DFT results

| crystal | case | theory | remark | bond length S-F [Å] | shortest bond length S-Ta (to the surface) [Å] | longest bond length S-Ta (to the surface) [Å] | height above the adsorbate-free surface's top heavy atom [Å] |
|---|---|---|---|---|---|---|---|
| bare Ta(110) slab | S atom (in FS; bonded to F, and to 4 Ta of the surface) of reacted SF6 (split into FS (on Ta) and 5 × F (on Ta)), surface coverage 0.81 nm⁻² | r²SCAN+rVV10 | other products may be lower | 1.71 | 2.36 | 2.66 | 1.5 |